amorphous indium-gallium oxide (2:1 In:Ga), In atom (neighbours O at 2.13, 2.13, 2.15, 2.33 and 2.46 Å; nearest metal Ga at 2.93 Å; 1.96 Å from the defect) with the most spin in its sphere at an O vacancy (charge +1; the missing O was bonded to 2 In and 1 Ga; nearest metals In at 2.0 Å, Ga at 2.0 Å, In at 2.0 Å, In at 3.5 Å and In at 3.9 Å) by HSE06 on r²SCAN geometries (remark: a learned potential made the glass; the structure isn't a minimum in HSE06; it may ionize in a larger cell; this form is never the stable one in HSE06) -> s contribution to the local spin moment in the PAW sphere 0.076 electrons, p component of the local spin magnetization in the PAW sphere 0.043 electrons, nd↑ − nd↓ in the atom's PAW sphere 0.009 electrons
amorphous InGaZnO_x (In/Ga/Zn molar ratio 1/2/1), Zn atom (neighbours O at 1.92, 1.95, 1.98 and 2.09 Å; nearest metal Ga at 3.07 Å; 2.68 Å from the defect) at an O vacancy with one H 3.4 Å away (charge 0; as H on metal; the missing O was bonded to 1 In, 2 Ga and 1 Zn; the metals nearest to the vacant site are In at 1.8 Å, Zn at 2.0 Å, Ga at 2.5 Å, Ga at 3.2 Å and Ga at 3.3 Å) by LAK on r²SCAN geometries (remark: a learned potential made the glass; this form is never the stable one in HSE06) -> s contribution to the local spin moment in the PAW sphere 0.004 electrons, p component of the local spin magnetization in the PAW sphere 0.004 electrons, nd↑ − nd↓ in the atom's PAW sphere 0.003 electrons
amorphous gallium-zinc oxide (2:1 Ga:Zn), Ga atom (neighbours O at 1.82, 1.82, 1.84 and 1.97 Å; nearest metal Zn at 3.06 Å; 5.07 Å from the defect) at an O vacancy holding one H (charge 0; as H on metal; the missing O was bonded to 2 Ga and 1 Zn; nearest metals Ga at 1.8 Å, Zn at 2.0 Å, Ga at 2.4 Å, Ga at 2.6 Å and Zn at 3.2 Å) by HSE06 on r²SCAN geometries (remark: a learned potential made the glass; it may ionize in a larger cell; this form is never the stable one in HSE06) -> s contribution to the local spin moment in the PAW sphere 0.005 electrons, p component of the local spin magnetization in the PAW sphere 0.004 electrons, nd↑ − nd↓ in the atom's PAW sphere 0.001 electrons
amorphous indium-gallium oxide (1:1 In:Ga), O atom (neighbours Ga at 1.84 Å (which has 4 O), In at 2.05 Å (3 O), In at 2.19 Å (5 O); 1.9 Å from the defect) at an O vacancy with one H 3.4 Å away (charge 0; as H on metal; the missing O was bonded to 3 In and 1 Ga; the metals nearest to the vacant site are In at 1.6 Å, Ga at 2.2 Å, In at 2.3 Å, In at 3.3 Å and Ga at 3.6 Å) by HSE06 on r²SCAN geometries (remark: a learned potential made the glass; this form is never the stable one in HSE06) -> s contribution to the local spin moment in the PAW sphere 0.005 electrons, p component of the local spin magnetization in the PAW sphere 0.073 electrons
amorphous InGaZnO_x (In/Ga/Zn molar ratio 4/2/3), In atom (neighbours O at 2.11, 2.13, 2.14, 2.15 and 2.18 Å; nearest metal Zn at 3.11 Å; 7.48 Å from the defect) at an O vacancy holding one H (charge 0; as H on metal; the missing O was bonded to 2 In and 1 Zn; nearest metals Zn at 1.8 Å, In at 1.8 Å, In at 3.3 Å, Ga at 3.5 Å and In at 3.5 Å) by r2SCAN (remark: a learned potential made the glass; it may ionize in a larger cell; this form is never the stable one in HSE06) -> s contribution to the local spin moment in the PAW sphere 0.004 electrons, p component of the local spin magnetization in the PAW sphere 0.002 electrons, nd↑ − nd↓ in the atom's PAW sphere 0.000 electrons
amorphous InGaZnO4, In atom (neighbours O at 2.04, 2.13, 2.13, 2.16, 2.28 and 2.65 Å; nearest metal Ga at 2.93 Å; 6.49 Å from the defect) at an O vacancy holding one H (charge 0; as H on metal; the missing O was bonded to 3 In and 1 Zn; nearest metals Zn at 1.8 Å, In at 2.2 Å, In at 2.4 Å, In at 2.6 Å and Zn at 3.0 Å) by LAK on r²SCAN geometries (remark: a learned potential made the glass; it may ionize in a larger cell; this form is never the stable one in HSE06) -> s contribution to the local spin moment in the PAW sphere 0.002 electrons, p component of the local spin magnetization in the PAW sphere 0.001 electrons, nd↑ − nd↓ in the atom's PAW sphere 0.000 electrons
amorphous InGaZnO_x (In/Ga/Zn molar ratio 2/3/1), H atom (neighbours Ga at 1.57 Å (which has 3 O); nearest O at 2.49 and 2.64 Å) at an O vacancy with one H 6.0 Å away (charge 0; as H on metal; the missing O was bonded to 1 In and 2 Ga; the metals nearest to the vacant site are In at 2.0 Å, Zn at 2.2 Å, Ga at 2.5 Å, Ga at 3.0 Å and In at 3.1 Å) by r2SCAN (remark: a learned potential made the glass; this form is never the stable one in HSE06) -> s contribution to the local spin moment in the PAW sphere 0.001 electrons
amorphous Ga2O3, O atom (neighbours Ga at 1.84 Å (which has 5 O), Ga at 1.90 Å (3 O), Ga at 2.04 Å (5 O); 3.22 Å from the defect) at an O vacancy holding one H (charge 0; as H on metal; the missing O was bonded to 3 Ga; nearest metals Ga at 1.9 Å, Ga at 2.1 Å, Ga at 2.3 Å, Ga at 3.1 Å and Ga at 3.1 Å) by HSE06 on r²SCAN geometries (remark: a learned potential made the glass; this form is never the stable one in HSE06) -> s contribution to the local spin moment in the PAW sphere 0.016 electrons, p component of the local spin magnetization in the PAW sphere 0.063 electrons
amorphous In-Ga-Zn oxide (In:Ga:Zn = 2:1:1), O atom (neighbours Ga at 1.92 Å (which has 5 O), In at 2.06 Å (4 O), Zn at 2.07 Å (4 O), Zn at 2.08 Å (4 O); 3.68 Å from the defect) at an O vacancy holding one H (charge 0; as H on metal; the missing O was bonded to 3 In and 1 Zn; nearest metals In at 2.0 Å, In at 2.1 Å, In at 2.4 Å, Zn at 2.5 Å and Zn at 3.5 Å) by HSE06 on r²SCAN geometries (remark: a learned potential made the glass; it may ionize in a larger cell; this form is never the stable one in HSE06) -> s contribution to the local spin moment in the PAW sphere 0.006 electrons, p component of the local spin magnetization in the PAW sphere 0.049 electrons
amorphous InGaZnO_x (In/Ga/Zn molar ratio 3/1/1), H atom (neighbours Zn at 1.75 Å (which has 3 O), In at 1.85 Å (3 O); nearest O at 2.27 and 2.63 Å) at an O vacancy with one H 2.2 Å away (charge 0; as H on metal; the missing O was bonded to 2 In and 1 Ga; the metals nearest to the vacant site are In at 1.7 Å, Ga at 1.9 Å, In at 2.9 Å, Zn at 3.2 Å and In at 3.4 Å) by HSE06 on r²SCAN geometries (remark: a learned potential made the glass; it may ionize in a larger cell; this form is never the stable one in HSE06) -> s contribution to the local spin moment in the PAW sphere 0.062 electrons
amorphous InGaZnO_x (In/Ga/Zn molar ratio 5/1/6), Ga atom (neighbours O at 1.85, 1.87 and 1.90 Å; nearest metal Zn at 2.78 Å; 1.83 Å from the defect) with the most spin in its sphere at an O vacancy holding one H (charge 0; as H on metal; the missing O was bonded to 1 In, 1 Ga and 1 Zn; nearest metals Zn at 1.7 Å, Ga at 1.8 Å, In at 2.3 Å, Zn at 3.4 Å and Zn at 3.5 Å) by LAK on r²SCAN geometries (remark: a learned potential made the glass; it may ionize in a larger cell; this form is never the stable one in HSE06) -> s contribution to the local spin moment in the PAW sphere 0.095 electrons, p component of the local spin magnetization in the PAW sphere 0.104 electrons, nd↑ − nd↓ in the atom's PAW sphere 0.007 electrons
amorphous InGaZnO_x (In/Ga/Zn molar ratio 1/1/4), O atom (neighbours Zn at 1.89 Å (which has 3 O), Zn at 1.95 Å (4 O), Zn at 1.99 Å (4 O), Zn at 2.19 Å (4 O); 2.89 Å from the defect) at an O vacancy with one H 2.2 Å away (charge 0; as H on metal; the missing O was bonded to 4 Zn; the metals nearest to the vacant site are Zn at 1.5 Å, Zn at 2.3 Å, Zn at 2.9 Å, Zn at 3.1 Å and Zn at 3.2 Å) by LAK on r²SCAN geometries (remark: a learned potential made the glass; it may ionize in a larger cell; this form is never the stable one in HSE06) -> s contribution to the local spin moment in the PAW sphere 0.005 electrons, p component of the local spin magnetization in the PAW sphere 0.043 electrons
amorphous In-Ga-Zn oxide (In:Ga:Zn = 1:4:1), Ga atom (neighbours O at 1.78, 1.93 and 2.11 Å; nearest metal Ga at 2.99 Å; 2.85 Å from the defect) with the most spin in its sphere at an O vacancy holding one H (charge 0; as H on metal; the missing O was bonded to 1 In and 2 Ga; nearest metals Ga at 1.7 Å, In at 2.2 Å, Ga at 2.9 Å, Ga at 3.2 Å and Ga at 3.6 Å) by LAK on r²SCAN geometries (remark: a learned potential made the glass; it may ionize in a larger cell; this form is never the stable one in HSE06) -> s contribution to the local spin moment in the PAW sphere 0.163 electrons, p component of the local spin magnetization in the PAW sphere 0.080 electrons, nd↑ − nd↓ in the atom's PAW sphere 0.009 electrons
amorphous gallium-zinc oxide (5:1 Ga:Zn), Ga atom (neighbours O at 1.87, 1.88, 1.90, 1.95 and 2.18 Å; nearest metal Ga at 2.91 Å; 6.79 Å from the defect) at an O vacancy (charge +1; the missing O was bonded to 4 Ga; nearest metals Ga at 1.8 Å, Ga at 2.0 Å, Ga at 2.2 Å, Ga at 2.4 Å and Ga at 3.0 Å) by r2SCAN (remark: a learned potential made the glass; this form is never the stable one in HSE06) -> s contribution to the local spin moment in the PAW sphere 0.006 electrons, p component of the local spin magnetization in the PAW sphere 0.004 electrons, nd↑ − nd↓ in the atom's PAW sphere 0.001 electrons
amorphous In-Ga oxide (In:Ga = 1:5), Ga atom (neighbours O at 1.86, 1.87, 1.93, 1.95 and 2.17 Å; nearest metal Ga at 2.86 Å; 4.17 Å from the defect) at an O vacancy with one H 2.1 Å away (charge 0; as H on metal; the missing O was bonded to 3 Ga; the metals nearest to the vacant site are Ga at 1.7 Å, Ga at 2.2 Å, Ga at 2.4 Å, Ga at 3.2 Å and Ga at 3.4 Å) by r2SCAN (remark: a learned potential made the glass; this form is never the stable one in HSE06) -> s contribution to the local spin moment in the PAW sphere 0.002 electrons, p component of the local spin magnetization in the PAW sphere 0.001 electrons, nd↑ − nd↓ in the atom's PAW sphere 0.001 electrons
amorphous gallium-zinc oxide (1:5 Ga:Zn), Zn atom (neighbours O at 1.89, 1.94 and 1.98 Å; nearest metal Zn at 2.65 Å; 1.91 Å from the defect) at an O vacancy holding one H (charge 0; as H on metal; the missing O was bonded to 4 Zn; nearest metals Zn at 1.9 Å, Zn at 2.0 Å, Zn at 2.1 Å, Zn at 2.4 Å and Zn at 3.6 Å) by HSE06 on r²SCAN geometries (remark: a learned potential made the glass; this form is never the stable one in HSE06) -> s contribution to the local spin moment in the PAW sphere 0.042 electrons, p component of the local spin magnetization in the PAW sphere 0.051 electrons, nd↑ − nd↓ in the atom's PAW sphere 0.013 electrons
amorphous In-Ga oxide (In:Ga = 1:2), In atom (neighbours O at 2.11, 2.14, 2.20, 2.24 and 2.32 Å; H at 1.87 Å; nearest metal Ga at 3.02 Å; 1.87 Å from the defect) at an O vacancy with one H 2.5 Å away (charge 0; as H on metal; the missing O was bonded to 1 In and 3 Ga; the metals nearest to the vacant site are Ga at 1.8 Å, Ga at 2.0 Å, Ga at 2.3 Å, In at 2.6 Å and Ga at 3.2 Å) by LAK on r²SCAN geometries (remark: a learned potential made the glass; this form is never the stable one in HSE06) -> s contribution to the local spin moment in the PAW sphere -0.002 electrons, p component of the local spin magnetization in the PAW sphere -0.001 electrons, nd↑ − nd↓ in the atom's PAW sphere 0.002 electrons